First-principles data

DFT-LDA predicts that carbon bisulfide (C2/c, #15) has a volume of 22 Å³ per atom.